Calculated properties

We ran r²SCAN on hexagonal ZrTiSi (space group #189) and found that its density of states within about 0.2 eV of the Fermi level is 0.573 states/eV per atom. When TiTaWAg (space group P4mm) is calculated with GGA-PBEsol, the lowest optical phonon at the zone centre (negative if imaginary) is 108.2 cm⁻¹, the resistivity from phonons at 300 K (in the basal plane) is 36.35 μΩ cm, the resistivity from phonons at 300 K (along c) is 25.10 μΩ cm, the electron-phonon coupling constant λ is 0.596 and the electrons' mean free path at 300 K is 3.335 nm. We ran PET-MAD-S 1.6 (machine-learned potential) on orthorhombic zinc monoarsenide (ZnAs) (space group #61) (uniaxial strain ε = -2.4% along [010]) and found that its energy relative to the unstrained cell is 4.166 meV/atom and its uniaxial stress, positive in tension is -2.810 GPa. When Ni3ZnC (space group Pm-3m) (-0.8% biaxial strain in the (001) plane) is calculated with PBEsol+DMFT, the largest lasting moment of a d shell in the paramagnet is 0.093 μB, the largest instantaneous moment of a d shell is 1.019 μB and the mass enhancement of the quasiparticles is 1.309. When MoRhPt2Al4 (space group P4mm) is calculated with PET-OMat-S (machine-learned potential) (remark: doubtful: the cell is unstable against strain in DFT), the elastic constant C11 is 176.0 GPa, the elastic constant C12 is 210.3 GPa, the elastic constant C13 is 152.2 GPa, the elastic constant C33 is 221.2 GPa and the elastic constant C44 is 91.46 GPa. We ran GGA-PBEsol on monoclinic ordered LaAl0.25Ga0.75 (space group #8) and found that its volume is 26.9 Å³/atom. We ran GGA-PBEsol on Ti2TaN3 (space group Immm) and found that its phonon-limited resistivity at 300 K is 22.6 μΩ cm. When orthorhombic V4C3O (space group #65) is calculated with r²SCAN, the density of states within about 0.2 eV of the Fermi level is 0.457 states/eV per atom. We ran GGA-PBEsol on orthorhombic Zr6Cr3CuIr2 (space group #65) and found that its net magnetic moment is 0.18 μB/atom. We ran PET-OMat-S (machine-learned potential) on Ti3Sn (space group Cmcm) and found that its formation energy is -0.31 eV/atom. We ran r²SCAN on tetragonal Cu2YGaS4 (space group #82) (using the Cu2InGaS4 cell parameters) (remark: without LO-TO splitting) and found that its highest zone-center phonon frequency is 366 cm-1. When Au2AgNiIn2 (space group P-4m2) is calculated with r²SCAN, the density of states within about 0.2 eV of the Fermi level is 0.493 states/eV per atom.